First-principles data

Within r2SCAN meta-GGA, the substitutional-interstitial Ir-H pair (Ir on the Cu site) in Cu in #225 (108-site supercell, pair separation 4.00 Å, 1 common host neighbor, H coordinated by 6 Cu) (remark: not checked against measurements) is found to have a binding energy (positive for attraction) of 0.027 eV.

The H-N pair (interstitial H and interstitial N) in Ru in P63/mmc (96-site supercell, 2.75 Å apart, sharing 2 host neighbours, H beside 6 Ru, N beside 6 Ru) was studied in PBEsol on rescaled r²SCAN geometries (remark: not checked against measurements), where its binding energy (positive for attraction) equals -0.088 eV.